When a neutral S monovacancy (site 2 of 2) in Zn3S2Se in No. 4 (supercell size: 24 atoms) is calculated with r²SCAN, the mean outward shift of the defect site's first shell of neighbours is -0.085 Å and the largest shift of a host atom is 0.664 Å.
We ran PBEsol on a neutral Ni monovacancy in CoPt2Ni in No. 10 (supercell size: 32 atoms) and found that its mean outward shift of the defect site's first shell of neighbours is -0.017 Å and its largest shift of a host atom is 0.038 Å.
We ran PBE on a neutral Ga vacancy (site 3 of 3) in InGa3AlAs5 in Cm (30-atom cell) and found that its mean outward shift of the defect site's first shell of neighbours is -0.171 Å and its largest shift of a host atom is 0.188 Å.
We ran r²SCAN on a neutral Zr monovacancy in HfZrCN in No. 123 (supercell size: 32 atoms) and found that its mean outward shift of the defect site's first shell of neighbours is 0.079 Å and its largest shift of a host atom is 0.090 Å.
When a neutral Ga monovacancy (site 5 of 6) in ordered Ga0.75Al0.25As in No. 6 (supercell size: 32 atoms) is calculated with PBEsol, the mean outward shift of the defect site's first shell of neighbours is -0.242 Å and the largest shift of a host atom is 0.285 Å.
We ran LDA on a neutral Ta vacancy in HfTaC2 in R-3m (28-atom cell) and found that its mean outward shift of the defect site's first shell of neighbours is 0.094 Å and its largest shift of a host atom is 0.102 Å.
When a neutral In vacancy (site 3 of 3) in In3GaTe2Se2 in P3m1 (32-atom cell) is calculated with PBE+D3(BJ), the mean outward shift of the defect site's first shell of neighbours is -0.762 Å and the largest shift of a host atom is 1.342 Å.
We ran PBEsol on a neutral P-on-As antisite (site 2 of 3) in ordered InP0.125As0.875 in No. 121 (supercell size: 32 atoms) and found that its mean outward shift of the defect site's first shell of neighbours is -0.062 Å and its largest shift of a host atom is 0.066 Å.
We ran PBEsol on a neutral In vacancy (site 3 of 5) in In5P3As2 in Cm (30-atom cell) and found that its mean outward shift of the defect site's first shell of neighbours is -0.263 Å and its largest shift of a host atom is 0.511 Å.
We ran r²SCAN on a neutral vanadium monovacancy in VPtSi in No. 216 (supercell size: 24 atoms) (remark: doubtful) and found that its mean outward shift of the defect site's first shell of neighbours is 0.107 Å and its largest shift of a host atom is 0.107 Å.
When a neutral Ta monovacancy (site 2 of 2) in Ta3TiC4 in No. 123 (supercell size: 32 atoms) is calculated with PBEsol, the mean outward shift of the defect site's first shell of neighbours is 0.027 Å and the largest shift of a host atom is 0.070 Å.
When a neutral B monovacancy in c-boron monoarsenide (supercell size: 54 atoms) is calculated with PBE, the mean outward shift of the defect site's first shell of neighbours is -0.028 Å and the largest shift of a host atom is 0.028 Å.
When a neutral N vacancy (site 3 of 3) in Sc3AlN4 in Pmmm (under +0.75% of biaxial strain in the (100) plane ({110} on the underlying cubic axes), 32-atom cell) is calculated with PBEsol, the mean outward shift of the defect site's first shell of neighbours is 0.061 Å and the largest shift of a host atom is 0.071 Å.
When a neutral O monovacancy (site 2 of 4) in andalusite (Al2SiO5) (supercell size: 32 atoms) is calculated with r²SCAN (remark: doubtful: the result may have an error that comes from the set-up or the analysis), the mean outward shift of the defect site's first shell of neighbours is -0.306 Å.
When a neutral P-on-Ga antisite in ordered Ga0.4Al0.6P in No. 44 (supercell size: 30 atoms) is calculated with PBEsol, the mean outward shift of the defect site's first shell of neighbours is 0.025 Å and the largest shift of a host atom is 0.034 Å.
We ran PBEsol on a neutral N monovacancy (site 4 of 6) in Y4InAlN6 in No. 156 (supercell size: 36 atoms) and found that its mean outward shift of the defect site's first shell of neighbours is 0.128 Å and its largest shift of a host atom is 0.199 Å.